{"formula": "InSbSeTe2", "sg": "R-3m, #166", "case": "2D sheet, 1 monolayer", "xc": "PBEsol+D3", "remark": "doubtful", "electron affinity [eV]": 4.84}
{"formula": "NaCdSbS3(001) surface", "sg": "C2/c, #15", "case": "thickness t = 16.5 Å", "xc": "DFT (LDA)", "electron affinity [eV]": 3.08}
{"formula": "CaLaAgTe3(001) surface", "sg": "P21/m, #11", "case": "thickness t = 9.5 Å", "xc": "HSE12s", "electron affinity [eV]": 3.92}
{"formula": "HfSeTe", "sg": "P21/m, #11", "case": "2D sheet, 2-layer stack", "xc": "r2SCAN+D3(BJ)", "electron affinity [eV]": 4.87}
{"formula": "NaSnF2Cl(010) surface", "sg": "P21/m, #11", "case": "thickness t = 9.9 Å", "xc": "DFT-r2SCAN", "electron affinity [eV]": 1.74}
{"formula": "B2PSb(11-20) surface", "sg": "R3m, #160", "case": "thickness t = 6.9 Å", "xc": "DFT-r2SCAN", "electron affinity [eV]": 4.69}
{"formula": "CaY2As2(101) surface", "sg": "P4/mbm, #127", "case": "thickness t = 10.5 Å", "xc": "r2SCAN+SOC", "electron affinity [eV]": 3.05}
{"formula": "lanthanum scandate(001) surface", "sg": "P21/m, #11", "case": "thickness t = 6.4 Å", "xc": "r2SCAN+rVV10", "electron affinity [eV]": 1.67}
{"formula": "SrInAlTe4", "sg": "P4/nbm", "case": "(100) surface, 12.4 Å film", "xc": "DFT-HSE06", "electron affinity [eV]": 4.12}
{"formula": "Pb4SSe2Te(001) surface", "sg": "C2/m, #12", "case": "thickness t = 7.1 Å", "xc": "HSE06@PBE", "remark": "doubtful: the cell's symmetry or starting geometry may have kept it from a lower structure", "electron affinity [eV]": 4.69}
{"formula": "BaCaPb", "sg": "P4/nmm", "case": "(101) surface, 4.4 Å film", "xc": "DFT-HSE06", "electron affinity [eV]": 2.14}
{"formula": "InAlBP3(11-20) surface", "sg": "P3m1, #156", "case": "thickness t = 3.7 Å", "xc": "DFT-r2SCAN", "electron affinity [eV]": 3.97}